## NbW2TiSe8 (#25)
r2SCAN+rVV10 results
ΔHf: -0.81 eV/atom

## CuHFCl (#160), -1% biaxial strain in the (0001) plane
PBE+D3(BJ) results
average volume per atom: 17.1 Å³/atom

## HfPtSe4 (#10), +1.5% uniaxial strain along [001]
HSE03 results
calculated lowest direct band-gap energy E_dir: 1.042 eV

## Ta2MoHg (#225)
GGA-PBEsol results
wavenumber of the lowest-lying optical phonon at the Brillouin zone centre (negative if imaginary): 116.7 cm-1